Computed values

According to LDA, a (1 0 0)-oriented surface of tetragonal zirconium oxide sulfide (d_slab = 7.2 Å) has an electron affinity χ of 4.41 eV.